Simulation summary

HSE run on Zn2Sr2As3 [C2/m, #12] finished: magnetic moment = 0.00 μB/atom
r²SCAN+rVV10 run on WTaAgO6 [R3, #146] finished: magnetic moment = 0.00 μB/atom
r²SCAN run on RbPd2Tl9 [P6/mmm] finished: magnetic moment = 0.00 μB/atom
r²SCAN+rVV10 run on BiHg3Cs [I4mm, #107] finished: magnetic moment = 0.00 μB/atom
HSE run on arsenopyrite-type RhP2 finished: magnetic moment = 0.00 μB/atom
r²SCAN run on Ti6TaRh5 [P4/mmm] finished: magnetic moment = 0.00 μB/atom
GGA-PBEsol run on CuTiSiAs [P4/nmm, #129] finished: magnetic moment = 0.00 μB/atom
rev-vdW-DF2 run on In2Se5 [C2/m] finished: magnetic moment = 0.00 μB/atom
r²SCAN+rVV10 run on AlZn2CuS4 [I-4, #82] finished: magnetic moment = 0.00 μB/atom
r²SCAN+rVV10 run on Bi4Ba9H [I4/m, #87] (remark: the magnetic order is undecided) finished: magnetic moment = 0.07 μB/atom
r²SCAN run on Nb3ZrC4 [R-3m, #166] finished: magnetic moment = 0.00 μB/atom
r²SCAN+rVV10 run on MgP4O6Cl10 [P-1, #2] finished: magnetic moment = 0.00 μB/atom